Computed values

According to r2SCAN+rVV10, the reaction RuCpEt(CO)2 → Ru(C5H5)(CO)2* + Et* (RuCpEt(CO)2 = dicarbonyl(cyclopentadienyl)(ethyl)ruthenium) on pristine Mo(110) (1.12 nm² cell) has a transition-state Bader charge of the reacting Mo atom of 0.52 e, a transition-state Bader charge of the reacting Ru atom of 0.58 e and a transition-state Bader charge of the reacting C atom of -0.36 e.
According to r2SCAN+rVV10, the reaction O-H* + MoO2Cl2 → O-MoO2Cl* + HCl at a full inhibitor layer of benzotriazole (bound by benzotriazole + OH* → C6H4N3* + H2O; 2.1 per nm²), less one molecule per cell, on OH-terminated amorphous SiO2 (4.1 OH nm⁻²) (1.45 nm² cell) (remark: one patch of a glass that a learned potential made; the reference layer relaxed to a lower form; the slab has a lower form) has a transition-state Bader charge of the reacting Mo atom of 2.57 e and a transition-state Bader charge of the reacting Cl atom of -0.56 e.